| compound | symmetry | system | lab value | theory | remark | result |
|---|---|---|---|---|---|---|
| Mo2W2S5Te3 | No. 156 | - | - | HSE | - | calculated widest DOS gap near the Fermi level E_F 0.263 eV; calculated electronic gap between occupied and empty levels 0.263 eV |
| Al2In2N3P | No. 6 | C_N (site 1 of 3), 1/12 substitution | - | HSE | - | density of states within about 0.4 eV of the Fermi energy 0.113 states/eV per atom |
| Ag3Rh2Mg4(10-10) slab | No. 164 | 7.7 Å thick layer | - | PET-OMAD-S (machine-learned potential) | - | γ_surf 1.5 J/m^2 |
| P2S7 | P-1 | neutral S vacancy (site 1 of 7), 36-atom cell | - | HSE06+D3 | - | calculated widest DOS gap near the Fermi level E_F 2.728 eV; calculated electronic gap between occupied and empty levels 2.728 eV |
| Ni4Sc3Ge2Si2 | No. 71 | Cu_Ni, 25% Cu-doped | - | optB88-vdW | - | density of states within about 0.4 eV of the Fermi energy 0.511 states/eV per atom |
| Tl2HgSnTe4 | I-42m | - | - | optB88-vdW | doubtful: it includes the strain energy of another functional's geometry | E_f -0.2 eV per atom |
| TiNb2 | I4/mmm | Hf substituting for Ti, 1 in 9 | - | HSE | - | substitution energy E_sub 0.0 eV |
| PtIr2(100) slab | No. 139 | 9.6 Å thick layer | - | r²SCAN | - | WF 5.0 eV |
| scheelite yttrium lithium fluoride(001) slab | - | 10.7 Å thick layer | - | SevenNet-l3i5 (machine-learned potential) | - | γ_surf 0.6 J/m^2 |
| Sc4PS4 | No. 87 | neutral Va_P, 36 atoms per supercell, pure elements as reference | - | HSE | doubtful: it includes the strain energy of another functional's geometry | defect formation energy 3.4 eV |
| Zr2Mg(10-11) slab | No. 12 | 5.5 Å thick layer | - | r²SCAN | - | WF 3.5 eV |
| niobium(001) slab | No. 66 | 14.4 Å thick layer | Nb (bcc, Im-3m): work function 4.02 eV (single crystal, (001) face) | r²SCAN | - | WF 4.6 eV |